Simulation summary

When Au_{i} in gallium aluminum nitride (GaAl7N8) (space group Cm) (alloy with ordered site occupancies) is calculated with r2SCAN with HSE06 band edges (remark: a lower state may be missing; a further charge may be stable), the highest stable charge is 1 e and the lowest stable charge is -1 e.
When Cr_{Cd} in magnesium cadmium telluride (Mg3CdTe4) (space group P-43m) (alloy with ordered site occupancies) is calculated with r2SCAN+rVV10 with HSE06 band edges (remark: this method missed its lab check), the highest stable charge is 1 e and the lowest stable charge is -1 e.
When Co_{i} in trigonal Te is calculated with r2SCAN+rVV10 with HSE06 band edges (remark: a lower state may be missing; this method missed its lab check), the highest stable charge is 1 e and the lowest stable charge is 0.00 e.
When S on O's site in α-quartz SiO2 (space group P3221) is calculated with r2SCAN with HSE06 band edges (remark: the carriers may be the host's own; a charge may not be stable), the highest stable charge is 2 e.
When interstitial Mn in Ga3AlP4 (space group P-43m) (an ordered alloy) is calculated with r2SCAN with HSE06 band edges (remark: a lower state may be missing), the highest stable charge is 2 e and the lowest stable charge is 0.00 e.
When interstitial Fe in GaAl3P4 (space group P-43m) (an ordered alloy) is calculated with r2SCAN with HSE06 band edges (remark: a lower state may be missing; a charge may not be stable), the highest stable charge is 3 e.
When Ag_{C} in Si2CN4 (space group Aea2) is calculated with DD-RSH-CAM (remark: a further charge may be stable), the highest stable charge is 1 e and the lowest stable charge is -3 e.
We ran HSE on Mn_{Ge} in quartz-type GeO2 (remark: this method missed its lab check) and found that its highest stable charge is 1 e.
When Ir_{Be} in wurtzite BeO (space group P63mc) is calculated with HSE (remark: a further charge may be stable), the highest stable charge is 3 e and the lowest stable charge is -5 e.
We ran r2SCAN with HSE06 band edges on interstitial Au in Zn4SeS3 (space group P-43m) (an ordered alloy) (remark: a lower state may be missing; a further charge may be stable) and found that its highest stable charge is 1 e and its lowest stable charge is -1 e.
When Si_{i} in indium aluminum phosphide (InAlP2) (space group P-4m2) is calculated with DD-RSH-CAM (remark: a lower state may be missing; the guest may have taken a host atom's site; a charge may not be stable; this method missed its lab check), the highest stable charge is 4 e.
When Pb on Y's site in YAG (Y3Al5O12) (space group Ia-3d) is calculated with DD-RSH-CAM (remark: a further charge may be stable; this method missed its lab check), the highest stable charge is 1 e and the lowest stable charge is -1 e.
We ran HSE on F on O's site in Zn2SnO4 (space group P4122) (on the 8d site with 3 Zn + 1 Sn neighbours at a mean 2.04 Å) (remark: this method missed its lab check) and found that its highest stable charge is 1 e and its lowest stable charge is 0.00 e.
When C_{As} in Al8SbAs7 (space group F-43m) (site 24g of an ordered alloy, 4 Al neighbours, ⟨d⟩ = 2.47 Å) is calculated with HSE (remark: not checked against measurements), the highest stable charge is 0.00 e and the lowest stable charge is -1 e.
When a W-site Cr next to a Se-site O in an unsupported 2H-WSe2 monolayer is calculated with dielectric-dependent range-separated hybrid r2SCAN (remark: a charge is only barely stable), the highest stable charge is 1 e.
We ran HSE on Pt on Mg's site in MgAl2O4 spinel (space group Fd-3m) and found that its highest stable charge is 3 e and its lowest stable charge is -2 e.
When Cd_{Al} in luzonite Ga3AlAs4 (space group P-43m) (alloy with ordered site occupancies) is calculated with r2SCAN with HSE06 band edges (remark: this method missed its lab check), the highest stable charge is 0.00 e and the lowest stable charge is -1 e.
When P_{i} in Ge4Se3S (space group P-1) (alloy with ordered site occupancies) is calculated with r2SCAN+rVV10 with HSE06 band edges (remark: a lower state may be missing; a charge may not be stable; a further charge may be stable), the highest stable charge is 3 e and the lowest stable charge is -1 e.
When Mn_{i} in 2H-MoTe2 is calculated with HSE (remark: a lower state may be missing; this method missed its lab check), the highest stable charge is 1 e and the lowest stable charge is -1 e.
We ran HSE on Na_{Ga} in gallium aluminum antimonide (GaAlSb2) (space group P-4m2) (alloy with ordered site occupancies) (remark: a further charge may be stable) and found that its highest stable charge is 0.00 e and its lowest stable charge is -2 e.
We ran r2SCAN with HSE06 band edges on Ti on In's site in InAl3As4 (space group P-43m) (an ordered alloy) (remark: this method missed its lab check) and found that its highest stable charge is 1 e and its lowest stable charge is -1 e.
When Pd_{i} in B4C (space group Cm) is calculated with r2SCAN with HSE06 band edges (remark: a lower state may be missing), the highest stable charge is 2 e and the lowest stable charge is -2 e.
When an erbium-for-lead substitution in tetragonal PbTiO3 (space group P4mm) is calculated with HSE (remark: a further charge may be stable; this method missed its lab check), the highest stable charge is 1 e and the lowest stable charge is 0.00 e.
We ran HSE on Br_{O} in hafnium zirconium oxide (HfZrO4) (space group P21) (ordered alloy, lattice site 2a, coordination shell Zr ×2, Hf ×1, O ×1 at avg. 2.21 Å) (remark: the carriers may be the host's own; a further charge may be stable; this method missed its lab check) and found that its highest stable charge is 1 e and its lowest stable charge is 0.00 e.
When Nb_{Mg} in magnesium zinc selenide (MgZn7Se8) (space group F-43m) (alloy with ordered site occupancies) is calculated with r2SCAN with HSE06 band edges (remark: a charge may not be stable; a further charge may be stable), the highest stable charge is 3 e.
We ran r2SCAN with HSE06 band edges on Ca on In's site in ZnInGaO4 (space group R3m) (remark: this method missed its lab check) and found that its highest stable charge is 1 e.
We ran DD-RSH-CAM on Y_{Mg} in magnesium zinc selenide (MgZn3Se4) (space group P-43m) (alloy with ordered site occupancies) (remark: this method missed its lab check) and found that its highest stable charge is 1 e and its lowest stable charge is 0.00 e.
When Pd_{i} in Al7BN8 (space group Cm) (alloy with ordered site occupancies) is calculated with r2SCAN with HSE06 band edges (remark: a lower state may be missing; a charge may not be stable; a further charge may be stable), the highest stable charge is 4 e.
When Rh on Zn's site in zinc-blende ZnSe (space group F-43m) is calculated with HSE, the highest stable charge is 1 e and the lowest stable charge is -1 e.
When Fe_{Ta} in ferroelectric LiTaO3 is calculated with DD-RSH-CAM (remark: the carriers may be the host's own; a charge may not be stable; a further charge may be stable; this method missed its lab check), the highest stable charge is 5 e.
We ran HSE on Cl_{i} in indium aluminum phosphide (InAl3P4) (space group P-43m) (alloy with ordered site occupancies) (remark: a lower state may be missing; the guest may have taken a host atom's site; a charge may not be stable; a further charge may be stable; this method missed its lab check) and found that its highest stable charge is 3 e.
We ran DD-RSH-CAM on Ag_{i} in rhombohedral MoS2 (remark: a lower state may be missing; this method missed its lab check) and found that its highest stable charge is 1 e and its lowest stable charge is 0.00 e.